Crystal & Space group & Theory & Remark & Mean electron mass [electron masses] \\
\hline
indium tantalum niobium oxide In$_{2}$TaNbO$_{8}$ & P2, monoclinic & DFT (PBEsol) & - & 1.15 \\
gallium aluminum sulfide GaAlS$_{3}$ & R32, rhombohedral & DFT (LDA) & - & 0.44 \\
silver strontium bromide AgSr$_{2}$Br$_{5}$ & C2/c, monoclinic & DFT (r2SCAN) & - & 0.35 \\
ZrSn$_{3}$S$_{7}$Se & P3m1, trigonal & rVV10 & - & 0.54 \\
Zn2SnSiSbAs3 & P1 & DFT (r2SCAN) & doubtful & 0.06 \\
RbIrSe2 & R-3m & GAM & - & 0.31 \\
rubidium sodium magnesium arsenide RbNaMg$_{2}$As$_{2}$ & P4mm, tetragonal & hybrid DFT (HSE06) & - & 0.16 \\
ordered Ba$_{0.5}$Ca$_{0.5}$O & P6$_3$/mmc & DFT (LDA) & - & 0.66 \\
scandium gallium aluminum nitride ScGa$_{2}$AlN$_{4}$ & Amm2, orthorhombic & mBEEF & - & 0.26 \\
LiScSTe & Cc & vdW-DF3-opt1 & - & 1.17 \\
gold aluminum selenide AuAlSe$_{2}$ & I$\bar{4}$2d, tetragonal & DFT (r2SCAN) & - & 0.09 \\
KRhO2 & P63/mmc & DFT (PBEsol) & - & 1.25 \\
scandium aluminum nitride ScAl$_{2}$N$_{3}$ & Imm2, orthorhombic & TASK & - & 0.55 \\
BeMgCd2Te3Se & Cm & PBEsol+D3 & - & 0.12 \\
Mg3ZnSe4 & R-3m & hybrid DFT (HSE06) & - & 0.26 \\
beryllium mercury cadmium sulfide BeHgCd$_{2}$S$_{4}$ & R3m, rhombohedral & hybrid DFT (HSE06) & - & 0.18 \\
MgAs2 & I4122 & PBEsol+D3(BJ) & - & 0.13 \\
Fr$_{2}$NbSeBr$_{5}$ & I4mm, tetragonal & r2SCAN+D3(BJ)-ATM & - & 1.60 \\
Hf2SnS4Se2 & Cm & rVV10 & - & 0.57 \\
BaSr$_{3}$SSe$_{3}$ & Pmmm, orthorhombic & rMS-RPBEl & doubtful & 0.43 \\
Cs$_{2}$TeS$_{2}$ & Cmc2$_{1}$, orthorhombic & HLE16 & doubtful & 0.83 \\
InGa$_{4}$PAs$_{4}$ & R3m, rhombohedral & hybrid DFT (HSE06) & - & 0.06 \\
lithium niobium osmium germanide LiNbOsGe & F$\bar{4}$3m, cubic & hybrid DFT (HSE06) & - & 0.34 \\
CaY$_{2}$GeO$_{6}$ & R$\bar{3}$, rhombohedral & r2SCAN+rVV10 & - & 0.55 \\